Simulation summary

r2SCAN+D3(BJ) predicts that rhombohedral bismuth telluride (R3m, No. 160) has a lowest Γ-point phonon frequency excluding acoustic modes (imaginary reported as negative) of 33.32 cm^-1, a Tr(κ_L)/3 at room temperature of 1.664 W/m-K, a κ_L (⊥ c, 300 K) of 2.175 W/m-K, a lattice contribution to the c-axis thermal conductivity at room temperature of 0.642 W/m-K and a κ_l,avg (300 K, no isotope scattering) of 1.670 W/m-K. Experimentally, Bi2Te3 (R-3m) has a thermal conductivity of 1.5 W/(m K) (300 K, lattice part), a thermal conductivity of 2 W/(m K) (single crystal, 2.3e+19 carriers per cm³, in the basal plane, 300 K, n-type) and a thermal conductivity of 1.29 W/(m K) (single crystal, along c).
MGGAC predicts that trigonal germanium ditelluride (P3121, No. 152) has a calculated E_g^dir of 1.188 eV.